DFT results

## Ga4NP2As (P3m1, No. 156), under 7.5 GPa
r²SCAN results
density of states within about 0.2 eV of the Fermi level: 0.044 states/eV per atom

## ZnRu3Hf4 (P4/mmm, No. 123), at the lattice parameters of Hf4Fe3Zn
LDA results
density of states within about 0.2 eV of the Fermi level: 0.267 states/eV per atom

## W2Ta3Si3 (Imm2, No. 44)
r²SCAN results
density of states within about 0.2 eV of the Fermi level: 0.388 states/eV per atom

## Mn4WHf (F-43m, No. 216)
LDA results
remark: doubtful: the average over energy may be far from the value at the Fermi level itself, and can even change the other way
density of states within about 0.2 eV of the Fermi level: 1.615 states/eV per atom

## Al2NiIr2MnZr2 (P-4m2, No. 115)
r²SCAN results
density of states within about 0.2 eV of the Fermi level: 0.459 states/eV per atom

## monoclinic NbTe2 (C2/m, No. 12), +2.25% [010] uniaxial strain, lateral dimensions fixed
r²SCAN results
density of states within about 0.2 eV of the Fermi level: 0.422 states/eV per atom
energy relative to the unstrained cell: 3.443 meV/atom
uniaxial stress, positive in tension: 1.876 GPa

## PtS2F2 (C2/m, No. 12), under 1.5 GPa
r2SCAN-L results
density of states within about 0.2 eV of the Fermi level: 0.440 states/eV per atom

## V2Rh3Pt (Cmmm), +4.5% shear strain between [010] and [001]
AM05 results
density of states within about 0.2 eV of the Fermi level: 1.000 states/eV per atom

## SnSiS2Se2 (C2/m, No. 12)
LDA results
density of states within about 0.2 eV of the Fermi level: 0.085 states/eV per atom

## Al3Te2Se2 (C2/m, No. 12), +0.75% (100) biaxial strain
HSE06 results
density of states within about 0.2 eV of the Fermi level: 0.209 states/eV per atom
energy relative to the unstrained cell: 0.914 meV/atom
mean in-plane stress, positive in tension: 0.807 GPa

## Al6Cu (C2/m, No. 12)
PBEsol results
density of states within about 0.2 eV of the Fermi level: 0.357 states/eV per atom

## orthorhombic RuB2
vdW-DF-cx results
density of states within about 0.2 eV of the Fermi level: 0.218 states/eV per atom

## FeV2Ti (Immm, No. 71)
PBEsol results
density of states within about 0.2 eV of the Fermi level: 0.615 states/eV per atom
mean Fermi velocity: 4.253 10⁵ m/s
shear modulus (Hill average): 88.19 GPa
Young's modulus (Hill average): 231.1 GPa
Poisson's ratio (Hill average): 0.310
longitudinal speed of sound in a polycrystal: 6.904 km/s

## Sn4ZnFe2 (R-3m, No. 166)
r²SCAN results
remark: not the ground state
density of states within about 0.2 eV of the Fermi level: 0.418 states/eV per atom
spin polarisation near the Fermi level: -17.48 %
largest spin moment on one atom: 2.359 μB

## CO2 (Fm-3m, No. 225)
TM results
density of states within about 0.2 eV of the Fermi level: 0.684 states/eV per atom
mean Fermi velocity: 4.014 10⁵ m/s

## InNi2CoSb (P3m1, No. 156)
r2SCAN+rVV10 results
density of states within about 0.2 eV of the Fermi level: 0.724 states/eV per atom

## ZnPt2Ca2 (Immm, No. 71)
HSE06 results
density of states within about 0.2 eV of the Fermi level: 0.318 states/eV per atom
shear modulus (Hill average): 36.04 GPa
Young's modulus (Hill average): 94.25 GPa
Poisson's ratio (Hill average): 0.308
longitudinal speed of sound in a polycrystal: 3.932 km/s
transverse speed of sound in a polycrystal: 2.072 km/s

## Sn2CdCa4 (R-3m, No. 166), under 4 GPa
r²SCAN results
density of states within about 0.2 eV of the Fermi level: 0.207 states/eV per atom

## TaMo2TiSi4 (Pmm2, No. 25), +1.2% (100) biaxial strain
vdW-DF3-opt1 results
remark: doubtful
density of states within about 0.2 eV of the Fermi level: 0.460 states/eV per atom

## HgPb4SeTe4 (I4mm, No. 107)
HSE06 results
density of states within about 0.2 eV of the Fermi level: 0.209 states/eV per atom

## AgPtF6 (R-3, No. 148), under 12 GPa
PBEsol results
density of states within about 0.2 eV of the Fermi level: 0.848 states/eV per atom

## Co2TiSi2 (I4/mmm)
LAK results
density of states within about 0.2 eV of the Fermi level: 0.464 states/eV per atom

## Sn2W5V (P-4m2, No. 115)
PBEsol results
density of states within about 0.2 eV of the Fermi level: 0.545 states/eV per atom

## Zn6FeIr (Pmm2, No. 25)
LDA results
remark: not the ground state
density of states within about 0.2 eV of the Fermi level: 0.616 states/eV per atom
spin polarisation near the Fermi level: -45.58 %
largest spin moment on one atom: 2.052 μB

## Mo2W3 (Fmmm, No. 69), uniaxial strain ε = +0.75% along [001]
r²SCAN results
density of states within about 0.2 eV of the Fermi level: 0.474 states/eV per atom
uniaxial stress, positive in tension: 2.678 GPa

## PtHfGe (P-62m, No. 189)
vdW-DF2 results
density of states within about 0.2 eV of the Fermi level: 0.334 states/eV per atom
energy relative to the Pnma structure: 24.78 meV/atom

## La5As4Sb (I4/mmm, No. 139), (001)-plane biaxial strain: +1.5%, cell clamped out of plane
PBEsol results
density of states within about 0.2 eV of the Fermi level: 0.097 states/eV per atom
energy relative to the unstrained cell: 7.051 meV/atom
mean in-plane stress, positive in tension: 2.484 GPa

## Pd2SrB2 (Fddd, No. 70)
PBEsol results
density of states within about 0.2 eV of the Fermi level: 0.442 states/eV per atom

## Ga4SbBi3 (R3m), +3.38% shear strain between [1-100] and [0001]
r²SCAN results
density of states within about 0.2 eV of the Fermi level: 0.052 states/eV per atom
energy relative to the unstrained cell: 2.625 meV/atom
shear stress: 0.802 GPa

## cubic Laves phase Al2U, uniaxial strain ε = +0.8% along [001]
WC results
density of states within about 0.2 eV of the Fermi level: 1.744 states/eV per atom
spin polarisation near the Fermi level: 33.96 %
largest spin moment on one atom: 1.926 μB

## Mo5Ti4Nb (P4/mmm, No. 123)
PBEsol results
density of states within about 0.2 eV of the Fermi level: 1.404 states/eV per atom

## In3Ti2 (P4/m, No. 83)
HISS results
density of states within about 0.2 eV of the Fermi level: 0.367 states/eV per atom